Simulation summary

According to r2SCAN, NbVWRu (space group #216) has an electron occupation of the 4d subshell per niobium atom of 4.2, an occupied Nb 4d band center relative to the Fermi level of -3.18 eV, an electron occupation of the 3d subshell per vanadium atom of 3.8, an occupied V 3d band center relative to the Fermi level of -2.35 eV, an electron occupation of the 5d subshell per tungsten atom of 5.1 and an occupied W 5d band center relative to the Fermi level of -2.58 eV.